Calculated properties

1. Ga4S4TeSe (Imm2): PET-OMat-S (machine-learned potential) energy of mixing from Ga2S2Te and Ga2S2Se in the I41md structure 0.338 meV/atom